GGA-PBEsol run on Al2PAs(1 1 0) slab (I-42d), 5.9 Å slab finished: electron affinity (EA) = 5.20 eV
r²SCAN+rVV10 run on Ca2SiO4 (calcium orthosilicate) (C2/c), (0 0 1) face, 14.9 Å slab finished: electron affinity (EA) = 2.26 eV
HISS run on Rb2TeO2F4, (110)-oriented slab, ~10 Å slab cut parallel to the {10-10} planes of the hexagonal parent structure finished: electron affinity (EA) = 1.81 eV
GGA-PBEsol run on NaLiBe2P2 (P-3m1), (11-20) surface, 3.6 Å film finished: electron affinity (EA) = 2.32 eV
GGA-PBEsol run on Cd3Se2Te(1 0 0) slab (Imm2), 13.2 Å slab finished: electron affinity (EA) = 4.39 eV
GAM run on Al3B2As5(1 0 0) slab (Imm2), 7.4 Å slab finished: electron affinity (EA) = 4.39 eV
HSE06 hybrid DFT run on Bi2RbCsS4(1 0 0) slab (C2), 15.7 Å slab finished: electron affinity (EA) = 2.43 eV
vdW-DF2 run on ZrP2O6F2 (P-3m1), sheet, 3 layers finished: electron affinity (EA) = 4.51 eV
HSE12s run on Ba5P4(0 0 1) slab (Cmce), 8.3 Å slab finished: electron affinity (EA) = 1.16 eV
HSE06 hybrid DFT run on B2NP (Pmn21), (100) surface, 7.2 Å film finished: electron affinity (EA) = 3.70 eV
rVV10 run on ThSrBr6 (Pmma), two-dimensional (2D) nanosheet, 1-layer finished: electron affinity (EA) = 4.36 eV
HSE06 hybrid DFT run on SnPb3Se3Te(1 1 0) slab (P4mm), 12.6 Å slab finished: electron affinity (EA) = 3.35 eV
GGA-PBEsol run on CuYS2(11-20) slab (P3m1), 5.8 Å slab finished: electron affinity (EA) = 3.35 eV
HSE06 hybrid DFT run on Sb4Te3 (R-3m), (11-20) surface, 8.6 Å film finished: electron affinity (EA) = 4.42 eV
GGA-PBEsol run on NbRbAsO5Cl(1 0 0) slab (P4/nmm), 6.7 Å slab finished: electron affinity (EA) = 3.46 eV
r2SCAN meta-GGA run on TiZrI4, two-dimensional (2D) nanosheet finished: electron affinity (EA) = 3.98 eV